{"formula": "trigonal SnVS2Se2", "sg": "P3m1, trigonal", "xc": "rev-vdW-DF2", "density of states N(E) averaged over approximately EF ± 0.2 eV [states/eV per atom]": 0.412, "spin polarisation near the Fermi level [%]": 77.60, "highest spin moment of any atom [μ_B]": 1.175}